{"formula": "Nb3Ru", "sg": "Pm-3n", "case": "+1% uniaxial deformation along [111]", "xc": "r²SCAN", "volume per atom [Å^3/atom]": 17.0}
{"formula": "P-Ti3AlC", "xc": "SevenNet-l3i5 (machine-learned potential)", "ΔHf [eV atom⁻¹]": -0.67}
{"formula": "TiNb3CN3", "sg": "P3m1", "case": "(0001) plane strained biaxially by +0.8%", "xc": "OFR2", "density of states N(E) averaged over approximately EF ± 0.2 eV [states/eV per atom]": 0.440, "E_strained − E_unstrained [meV/atom]": 1.154, "average in-plane normal stress (+ tensile, − compressive) [GPa]": 2.219}
{"formula": "Al8P2As4BiSb", "sg": "I-42m", "xc": "mBEEF", "remark": "doubtful: it includes the strain energy of another functional's geometry", "ΔHf [eV atom⁻¹]": -0.51}
{"formula": "Al5N3As2", "sg": "R3m", "xc": "r²SCAN", "volume per atom [Å^3/atom]": 14.8}
{"formula": "Sr2ScRuO6", "sg": "P4/mmm", "case": "P4/mmm ordering, 33% unlike pairs", "xc": "optPBE-vdW", "density of states N(E) averaged over approximately EF ± 0.4 eV [states/eV per atom]": 0.585}
{"formula": "Ni2Cu3", "sg": "Immm", "xc": "HSE06", "remark": "doubtful", "ΔHf [eV atom⁻¹]": -0.01}
{"formula": "Y3InAlN5", "sg": "R3m", "xc": "PET-OMat-S (machine-learned potential)", "remark": "without LO-TO splitting", "ω_max(Γ) [cm⁻¹]": 599}